Simulation summary

hydroxylated (-111) face of monoclinic-phase HfO2 bearing 2.3 terminal and 2.3 bridging OH groups per square nanometer, N atom (in C9H17HfN2O3; bonded to 2 C and Hf, and to Hf of the surface; one of 2 alike) of the adsorbed product of the step O-Hf(C5H5)(NMe2)2* + O3 → O-Hf(C5H5)(NMe2)(NMeCH2-OOOH)* (earlier: HfCp(NMe2)3 binds at O-H and loses NMe2 as HNMe2), coverage 0.76 per nm² | HSE06 ΔSCF on r2SCAN+rVV10 geometries (remark: not checked against measurements; the product may have lower forms) | N 1s binding-energy shift relative to gas-phase HfCp(NMe2)3 (N bonded to 2 C and Hf), averaged over 3 atoms of this kind: 0.40 eV
amorphous In-Zn oxide (In:Zn = 1:3), O atom (bonded to 2 In and 2 Zn; to 3 In and 2 Zn without the defect; 2.79 Å from the defect) at an O vacancy with one H 3.4 Å away (charge -1; as H on metal; the missing O was bonded to 3 In and 1 Zn; the metals nearest to the vacant site are In at 1.7 Å, Zn at 2.0 Å, Zn at 2.2 Å, Zn at 2.7 Å and Zn at 3.0 Å) | LAK on r2SCAN geometries (remark: such values missed their lab check; a learned potential made the glass; it may ionize in a larger cell; metals trap two of the electrons, and in HSE06 such forms are almost never as stable as charge +1) | oxygen-17 quadrupolar coupling C_Q: 2.69 MHz
orthorhombic IrSi (iridium monosilicide) (space group Pnma), Mg at the Ir position, rich limits set by the pure elements or spontaneous vacancies, ignoring other compounds | PBEsol on r2SCAN geometries (remark: not checked against measurements) | dissolution energy of Mg from bulk Mg (Ir-rich): 0.81 eV | dissolution energy of Mg from bulk Mg (Si-rich): -0.64 eV
gaseous Co(CH3NC(CH3)NCH2)(Me-amd), Me-amd: N,N'-dimethylacetamidinate | ωB97M-V//ωB97X-D3(BJ) (remark: spin-contaminated) | ground-state spin multiplicity: 3